With DFT-r2SCAN, we obtain for the (0001) surface of Zr5Sb3P (P63/mcm) (ending in Zr2P over Zr3Sb3 and, on the other side, ending in Zr3Sb3 over Zr2P) a surface energy averaged over both terminations of 1.35 J m⁻² and a mean tensile surface stress averaged over in-plane directions of 0.8 N/m.
Calculations on the (001) surface of Ca5Ga3 (I4/mcm) (terminated by Ga over 2 Ca and, on the other side, terminated by 2 Ca over CaGa2) with DFT-r2SCAN yield a surface energy averaged over both terminations of 0.69 J m⁻² and a mean tensile surface stress averaged over in-plane directions of -0.8 N/m.
Calculations on the (103) surface of ThSiSe (I4/mmm) (terminated by Si over Se and, on the other side, terminated by Se over Th) with DFT-r2SCAN yield a surface energy averaged over both terminations of 1.16 J m⁻² and a mean tensile surface stress averaged over in-plane directions of 1.5 N/m.
With DFT-r2SCAN, we obtain for the (111) surface of InCr2Se4 (Fd-3m) (terminated by Cr over In and, on the other side, terminated by In over 3 Se) a surface energy averaged over both terminations of 0.46 J m⁻² and a mean tensile surface stress averaged over in-plane directions of 0.8 N/m.
With DFT-r2SCAN, we obtain for the (111) surface of Ni3GeS4 (C2) (terminated by S over 3 S and, on the other side, terminated by 2 Ni over Ge) a surface energy averaged over both terminations of 0.48 J m⁻² and a mean tensile surface stress averaged over in-plane directions of 0.4 N/m.
With DFT-r2SCAN, we obtain for the (001) surface of Sr2RhPdGa4 (Amm2) (terminated by Sr over 2 Ga and Rh and, on the other side, terminated by Sr over 2 Ga and Pd) a surface energy averaged over both terminations of 0.79 J m⁻² and a mean tensile surface stress averaged over in-plane directions of 0.5 N/m.
With DFT-r2SCAN, we obtain for the (001) surface of Y3Ge7 (Cmmm) (terminated by 5 Ge over Y3Ge2 and, on the other side, terminated by Y3Ge2 over 5 Ge) a surface energy averaged over both terminations of 1.12 J m⁻² and a mean tensile surface stress averaged over in-plane directions of 1.3 N/m.
Calculations on the (10-10) surface of hexagonal FeGe (P6/mmm) (terminated by FeGe over Ge and, on the other side, terminated by Ge over 2 Fe) with DFT-r2SCAN yield a surface energy averaged over both terminations of 1.30 J m⁻² and a mean tensile surface stress averaged over in-plane directions of 0.8 N/m.
With DFT-r2SCAN, we obtain for the (001) surface of ZrIn3 (I4/mmm) (ending in ZrIn over 2 In and, on the other side, ending in 2 In over ZrIn) a surface energy averaged over both terminations of 1.16 J m⁻² and a mean tensile surface stress averaged over in-plane directions of 1.1 N/m.
With r2SCAN+rVV10, we obtain for the (100) surface of Ba3Pd2Sb4 (C2/m) (ending in Ba over Sb and, on the other side, ending in Sb over Pd) a surface energy averaged over both terminations of 0.90 J m⁻² and a mean tensile surface stress averaged over in-plane directions of 0.5 N/m.
Calculations on the (0001) surface of Y8SiTe4Se3 (R-3m) (terminated by half a layer of Te over 4 Y) with r2SCAN+rVV10 yield a surface energy averaged over both terminations of 1.13 J m⁻² and a mean tensile surface stress averaged over in-plane directions of 1.1 N/m.
Calculations on the (21-30) surface of Cs2NaC6N9 (P63/m) (terminated by 0.5 N (out of 2 N) over C, N (out of CN2), 0.5 N (out of NaN), C, N (out of CN2), Cs, half a layer of N and C and, on the other side, terminated by half a layer of N over C, CN (out of CN2), N, NaN0.5 (out of NaN), N, C, CN (out of CN2), Cs, 1.5 N (out of 2 N) and C) with DFT-r2SCAN yield a surface energy averaged over both terminations of 0.18 J m⁻², an energy of filled surface states above the top of the valence band of 0.78 eV and a mean tensile surface stress averaged over in-plane directions of -0.1 N/m.
Calculations on the (11-20) surface of Zr6CuTe2 (P-62m) (terminated by Zr over 2 Zr and, on the other side, terminated by 2 Zr over CuTe2) with DFT-r2SCAN yield a surface energy averaged over both terminations of 1.48 J m⁻² and a mean tensile surface stress averaged over in-plane directions of 1.2 N/m.
Calculations on the (100) surface of Sc2Pd2In (P4/mbm) (terminated by In over Pd and, on the other side, terminated by Pd over Sc) with DFT-r2SCAN yield a surface energy averaged over both terminations of 1.47 J m⁻² and a mean tensile surface stress averaged over in-plane directions of 1.3 N/m.
Calculations on the (101) surface of Ba3ZrRuO7 (I4mm) (terminated by half a layer of Ba over O and RuO and, on the other side, terminated by half a layer of Ba over O, Ba and O) with DFT-r2SCAN yield a surface energy averaged over both terminations of 1.04 J m⁻² and a mean tensile surface stress averaged over in-plane directions of 1.2 N/m.
Calculations on the (101) surface of SrAuSi3 (I4mm) (terminated by half a layer of Si over Au and, on the other side, terminated by half a layer of Si over Sr) with DFT-r2SCAN yield a surface energy averaged over both terminations of 0.93 J m⁻² and a mean tensile surface stress averaged over in-plane directions of -0.1 N/m.
Calculations on the (110) surface of Mg4RhCu (I422) (terminated by Mg over RhCu and, on the other side, terminated by 2 Mg over Mg) with DFT-r2SCAN yield a surface energy averaged over both terminations of 1.18 J m⁻² and a mean tensile surface stress averaged over in-plane directions of 0.3 N/m.
With DFT-r2SCAN, we obtain for the (1-20) surface of Ge7Si9 (P1) (terminated by Ge3Si5 over Ge4Si4 and, on the other side, terminated by Ge4Si4 over Ge3Si5) a surface energy averaged over both terminations of 1.45 J m⁻² and a mean tensile surface stress averaged over in-plane directions of 0.3 N/m.
With DFT-r2SCAN, we obtain for the (0001) surface of NiRhF6 (R-3) (terminated by Ni over 3 F and, on the other side, terminated by 3 F over Rh) a surface energy averaged over both terminations of 0.74 J m⁻² and a mean tensile surface stress averaged over in-plane directions of -1.7 N/m.
With DFT-r2SCAN, we obtain for the (001) surface of Co5Al4Si (P4/mmm) (terminated by Co over Si and, on the other side, terminated by Al over Co, Al, Co, Al and Co) a surface energy averaged over both terminations of 2.58 J m⁻² and a mean tensile surface stress averaged over in-plane directions of 1.5 N/m.
Calculations on the (100) surface of MnB4 (Pnnm) (terminated by Mn over B and, on the other side, terminated by B over B and B) with DFT-r2SCAN yield a surface energy averaged over both terminations of 3.18 J m⁻² and a mean tensile surface stress averaged over in-plane directions of 0.9 N/m.
Calculations on the (100) surface of Gd3ScO (Pm-3m) (ending in Gd2O over GdSc and, on the other side, ending in GdSc over Gd2O) with DFT-r2SCAN yield a surface energy averaged over both terminations of 0.97 J m⁻² and a mean tensile surface stress averaged over in-plane directions of 1.2 N/m.
Calculations on the (001) surface of Co5Ir (C2/m) (terminated by Co over Co and Co and, on the other side, terminated by Ir over Co) with DFT-r2SCAN yield a surface energy averaged over both terminations of 2.79 J m⁻² and a mean tensile surface stress averaged over in-plane directions of 3.4 N/m.
Calculations on the (001) surface of Ba3Mg7In4 (C2/m) (terminated by Mg over Mg and Mg and, on the other side, terminated by Mg over Mg and BaIn) with DFT-r2SCAN yield a surface energy averaged over both terminations of 0.61 J m⁻² and a mean tensile surface stress averaged over in-plane directions of 0.5 N/m.
With r2SCAN+rVV10, we obtain for the (001) surface of PbTe3 (P4/mmm) (terminated by PbTe over 2 Te and, on the other side, terminated by 2 Te over PbTe) a surface energy averaged over both terminations of 0.36 J m⁻² and a mean tensile surface stress averaged over in-plane directions of 1.1 N/m.
With r2SCAN+rVV10, we obtain for the (010) surface of Bi3GeS6 (Cmc21) (terminated by Ge over S and, on the other side, terminated by 3 Bi over S) a surface energy averaged over both terminations of 0.27 J m⁻² and a mean tensile surface stress averaged over in-plane directions of 0.3 N/m.
With DFT-r2SCAN, we obtain for the (101) surface of BaPd2P2 (P4/mmm) (terminated by Pd over P and, on the other side, terminated by P over BaPd) a surface energy averaged over both terminations of 0.86 J m⁻² and a mean tensile surface stress averaged over in-plane directions of 0.9 N/m.
With DFT-r2SCAN, we obtain for the (105) surface of Cu2HgO4 (I41/amd) (ending in O over HgO (out of HgO3), 2 Cu (out of 3 Cu) and HgO3 and, on the other side, ending in Cu (out of 3 Cu) over 2 O (out of HgO3) and Cu) a surface energy averaged over both terminations of 0.72 J m⁻² and a mean tensile surface stress averaged over in-plane directions of -0.2 N/m.
With DFT-r2SCAN, we obtain for the (100) surface of LaCr2Al20 (Fd-3m) (terminated by 4 Al over Al and, on the other side, terminated by 2 Al over LaAl4) a surface energy averaged over both terminations of 1.11 J m⁻² and a mean tensile surface stress averaged over in-plane directions of 2.4 N/m.
With DFT-r2SCAN, we obtain for the (110) surface of Hf3Si2 (P4/mbm) (terminated by half a layer of Si over Hf and, on the other side, terminated by half a layer of Si over Hf2Si2) a surface energy averaged over both terminations of 2.33 J m⁻² and a mean tensile surface stress averaged over in-plane directions of 2.1 N/m.
Calculations on the (10-11) surface of Y8SiSe4S3 (R-3m) (terminated by half a layer of Se2S2 over 2 Y) with DFT-r2SCAN yield a surface energy averaged over both terminations of 1.15 J m⁻² and a mean tensile surface stress averaged over in-plane directions of 0.9 N/m.
Calculations on the (110) surface of C15 YRh2 (terminated by Rh over YRh and, on the other side, terminated by YRh over Rh) with DFT-r2SCAN yield a surface energy averaged over both terminations of 2.01 J m⁻² and a mean tensile surface stress averaged over in-plane directions of 1.4 N/m.